Simulation summary

Cu2CoIrS4 (#6) was studied in GW (G0W0@r2SCAN), where its calculated band-gap energy equals 1.32 eV.

Within HSEsol, CaReF6 (#148) (biaxially strained by -2% in the (11-20) plane) is found to have a calculated band-gap energy of 3.91 eV.

Mg3CdO4 (P4/nmm) (on the lattice of Mg3ZnO4) was studied in HSE06, where its calculated band-gap energy equals 3.24 eV.

Cu3VS3Se (#160) (under uniaxial strain of -0.75% in the [11-20] direction) was studied in vdW-DF3-opt2, where its E_strained − E_unstrained equals 0.324 meV per atom and its axial stress under uniaxial loading (tensile positive) equals -0.448 GPa.